{"compound": "orthorhombic Cr6RuIr5", "space_group": "Immm", "system": "193Ir Mössbauer spectroscopy", "method": "r2SCAN", "site-averaged isomer shift δ_IS (rel. to Ir metal) [mm/s]": 1.22}
{"compound": "tetragonal La2Ir5AlB2", "space_group": "P4/mbm", "system": "193Ir Mössbauer spectroscopy", "method": "r2SCAN", "site-averaged isomer shift δ_IS (rel. to Ir metal) [mm/s]": -0.12}
{"compound": "tetragonal Ti4Ir5Cu", "space_group": "P4/mmm", "system": "193Ir Mössbauer spectroscopy", "method": "r2SCAN", "site-averaged isomer shift δ_IS (rel. to Ir metal) [mm/s]": 1.00}
{"compound": "rhombohedral YIr3", "space_group": "R-3m", "system": "193Ir Mössbauer spectroscopy", "method": "r2SCAN", "site-averaged isomer shift δ_IS (rel. to Ir metal) [mm/s]": 0.91}
{"compound": "orthorhombic Sc6NiIr5", "space_group": "Cmmm", "system": "193Ir Mössbauer spectroscopy", "method": "r2SCAN", "site-averaged isomer shift δ_IS (rel. to Ir metal) [mm/s]": 1.33}
{"compound": "tetragonal MgRuIr6", "space_group": "P4/mmm", "system": "193Ir Mössbauer spectroscopy", "method": "r2SCAN", "site-averaged isomer shift δ_IS (rel. to Ir metal) [mm/s]": 0.38}
{"compound": "monoclinic FeIr5", "space_group": "P2/m", "system": "193Ir Mössbauer spectroscopy", "method": "r2SCAN", "site-averaged isomer shift δ_IS (rel. to Ir metal) [mm/s]": 0.22}
{"compound": "Y2Ir3Ga9", "space_group": "Cmcm", "system": "193Ir Mössbauer spectrum", "method": "r2SCAN", "site-averaged isomer shift δ_IS (rel. to Ir metal) [mm/s]": -0.34}
{"compound": "orthorhombic FeRhIr2", "space_group": "Pmm2", "system": "193Ir Mössbauer spectroscopy", "method": "r2SCAN", "site-averaged isomer shift δ_IS (rel. to Ir metal) [mm/s]": 0.46}
{"compound": "rhombohedral La3Ir7Zn2", "space_group": "R-3m", "system": "193Ir Mössbauer spectroscopy", "method": "r2SCAN", "site-averaged isomer shift δ_IS (rel. to Ir metal) [mm/s]": 0.82}
{"compound": "orthorhombic VW2Ir3", "space_group": "Pmmm", "system": "193Ir Mössbauer spectroscopy", "method": "r2SCAN", "site-averaged isomer shift δ_IS (rel. to Ir metal) [mm/s]": 0.96}
{"compound": "La2Ru2Ir3B4", "space_group": "Fmmm", "system": "193Ir Mössbauer spectrum", "method": "r2SCAN", "site-averaged isomer shift δ_IS (rel. to Ir metal) [mm/s]": 0.81}
{"compound": "tetragonal Nb4Ir5In", "space_group": "P4/mmm", "system": "193Ir Mössbauer spectroscopy", "method": "r2SCAN", "site-averaged isomer shift δ_IS (rel. to Ir metal) [mm/s]": 0.79}
{"compound": "tetragonal Y2Ir4ZnSi3", "space_group": "P-4m2", "system": "193Ir Mössbauer spectroscopy", "method": "r2SCAN", "site-averaged isomer shift δ_IS (rel. to Ir metal) [mm/s]": 0.71}
{"compound": "SrIr2Al2", "space_group": "P4/nmm", "system": "193Ir Mössbauer spectrum", "method": "r2SCAN", "site-averaged isomer shift δ_IS (rel. to Ir metal) [mm/s]": 1.08}
{"compound": "V6RuIr5", "space_group": "Cmmm", "system": "193Ir Mössbauer spectrum", "method": "r2SCAN", "site-averaged isomer shift δ_IS (rel. to Ir metal) [mm/s]": 1.37}
{"compound": "tetragonal Sc2Ir5GeSi2", "space_group": "P4/mbm", "system": "193Ir Mössbauer spectroscopy", "method": "r2SCAN", "site-averaged isomer shift δ_IS (rel. to Ir metal) [mm/s]": -0.11}
{"compound": "tetragonal TiCoIr6", "space_group": "P4/mmm", "system": "193Ir Mössbauer spectroscopy", "method": "r2SCAN", "site-averaged isomer shift δ_IS (rel. to Ir metal) [mm/s]": 0.57}
{"compound": "K3IrCl6", "space_group": "P21/c", "system": "193Ir Mössbauer spectrum", "method": "r2SCAN+rVV10", "site-averaged isomer shift δ_IS (rel. to Ir metal) [mm/s]": -2.06}
{"compound": "tetragonal Ti2CoIr2CuIn2", "space_group": "P-4m2", "system": "193Ir Mössbauer spectroscopy", "method": "r2SCAN", "site-averaged isomer shift δ_IS (rel. to Ir metal) [mm/s]": 0.61}
{"compound": "tetragonal Sc4ZrIr5", "space_group": "P4/mmm", "system": "193Ir Mössbauer spectroscopy", "method": "r2SCAN", "site-averaged isomer shift δ_IS (rel. to Ir metal) [mm/s]": 1.23}
{"compound": "rhombohedral Mg2Ir3Ge2", "space_group": "R-3m", "system": "193Ir Mössbauer spectroscopy", "method": "r2SCAN", "site-averaged isomer shift δ_IS (rel. to Ir metal) [mm/s]": -0.37}
{"compound": "tetragonal V2CrNiIr2Al2", "space_group": "P-4m2", "system": "193Ir Mössbauer spectroscopy", "method": "r2SCAN", "site-averaged isomer shift δ_IS (rel. to Ir metal) [mm/s]": 1.10}
{"compound": "tetragonal Sc4Ir5In", "space_group": "P4/mmm", "system": "193Ir Mössbauer spectroscopy", "method": "r2SCAN", "site-averaged isomer shift δ_IS (rel. to Ir metal) [mm/s]": 0.53}
{"compound": "orthorhombic TiIr6Al5", "space_group": "Immm", "system": "193Ir Mössbauer spectroscopy", "method": "r2SCAN", "site-averaged isomer shift δ_IS (rel. to Ir metal) [mm/s]": -0.19}
{"compound": "Mg5TaIr6", "space_group": "Immm", "system": "193Ir Mössbauer spectrum", "method": "r2SCAN", "site-averaged isomer shift δ_IS (rel. to Ir metal) [mm/s]": 0.07}
{"compound": "trigonal Sc2Ir3Ga", "space_group": "P-3m1", "system": "193Ir Mössbauer spectroscopy", "method": "r2SCAN", "site-averaged isomer shift δ_IS (rel. to Ir metal) [mm/s]": 0.04}
{"compound": "tetragonal FeIr6Zn", "space_group": "P4/mmm", "system": "193Ir Mössbauer spectroscopy", "method": "r2SCAN", "site-averaged isomer shift δ_IS (rel. to Ir metal) [mm/s]": 0.19}
{"compound": "tetragonal Sr2Ir3PtSi4", "space_group": "P-4m2", "system": "193Ir Mössbauer spectroscopy", "method": "r2SCAN", "site-averaged isomer shift δ_IS (rel. to Ir metal) [mm/s]": 0.84}
{"compound": "orthorhombic Ir6CuGa5", "space_group": "Cmmm", "system": "193Ir Mössbauer spectroscopy", "method": "r2SCAN", "site-averaged isomer shift δ_IS (rel. to Ir metal) [mm/s]": -1.23}
{"compound": "Ca2Ir2Ga3Sn", "space_group": "Cm", "system": "193Ir Mössbauer spectrum", "method": "r2SCAN", "site-averaged isomer shift δ_IS (rel. to Ir metal) [mm/s]": 0.56}
{"compound": "La2Ir3PtSb4", "space_group": "P-4m2", "system": "193Ir Mössbauer spectrum", "method": "r2SCAN", "site-averaged isomer shift δ_IS (rel. to Ir metal) [mm/s]": -0.38}